Computed values

We ran DFT-r2SCAN on an O atom (bonded to 2 In and 1 Ga; 3.76 Å from the defect) at interstitial H (charge +1; as a hydroxyl; nearest metals Ga at 2.4 Å, In at 2.8 Å, Ga at 2.8 Å, In at 3.0 Å and Ga at 3.1 Å) in amorphous oxide of In and Ga in the atomic ratio 1:2 (remark: not checked against measurements; a learned potential made the glass; without the cell's charged background, about 0.2 eV higher per unit of positive charge; with the core hole its sign may differ) and found that its initial-state O 1s core-level binding energy shift relative to the O average in the defect-free film is 0.18 eV and its O 1s BE shift (initial state only, same atom, defective minus pristine) is 0.22 eV.
We ran DFT-r2SCAN on an O atom (bonded to 3 Ga; 2.86 Å from the defect) at an O vacancy (charge +2; the missing O was bonded to 3 Ga; nearest metals Ga at 1.9 Å, Ga at 2.1 Å, Ga at 2.4 Å, Ga at 3.3 Å and Ga at 3.3 Å) in amorphous multicomponent oxide with In, Ga and Zn cations in a mole ratio of 1:3:2 (remark: not checked against measurements; a learned potential made the glass; includes a lasting rearrangement of the glass; without the cell's charged background, about 0.2 eV higher per unit of positive charge; with the core hole its sign may differ) and found that its initial-state O 1s core-level binding energy shift relative to the O average in the defect-free film is 0.53 eV and its O 1s BE shift (initial state only, same atom, defective minus pristine) is -0.20 eV.